Calculated properties

1. K2TeBr6 in P4/mnc: r2SCAN+rVV10 hole mass (in the ab plane) 1.8 m_e, hole mass (along c) 2.2 m_e
2. Hf2IrGa2 in No. 128: DFT-r2SCAN states at Fermi level with spin-orbit coupling 0.13 per eV per atom